First-principles data

PBEsol gives fcc ruthenium a density of states within about 0.2 eV of the Fermi energy of 1.034 states/eV per atom, an average Fermi velocity of 7.034 10⁵ m/s, a G_VRH of 199.7 GPa, a Young's modulus (Voigt–Reuss–Hill average) of 502.2 GPa, an energy with respect to the hexagonal close-packed structure of 116.7 meV/atom and a Poisson's ratio (Voigt–Reuss–Hill average) of 0.257. Experiment gives Ru (P63/mmc) a Young's modulus of 414 GPa (static). Experiment gives Ru (hcp, P63/mmc) a Poisson's ratio of 0.25. Experiment gives Ru (hexagonal, P63/mmc) a shear modulus of 170 GPa (293 K).
AM05 predicts that tetragonal Mo₃Cr₅ (#123) (remark: doubtful) has a density of states within about 0.2 eV of the Fermi energy of 0.671 states/eV per atom.
LDA gives indium monotelluride-II ((111) in-plane biaxial strain of +1.2%) a density of states within about 0.2 eV of the Fermi energy of 0.442 states/eV per atom, an average Fermi velocity of 10.46 10⁵ m/s, an E(ε) − E(0) of 1.435 meV/atom and an average in-plane normal stress (+ tensile, − compressive) of 0.786 GPa.
PBEsol predicts that orthorhombic VWRhNi (#47) has a density of states within about 0.2 eV of the Fermi energy of 0.655 states/eV per atom, an average Fermi velocity of 4.475 10⁵ m/s, a G_VRH of 124.7 GPa, a Young's modulus (Voigt–Reuss–Hill average) of 324.8 GPa, a Poisson's ratio (Voigt–Reuss–Hill average) of 0.302 and a polycrystalline longitudinal sound velocity of 5.895 km s⁻¹.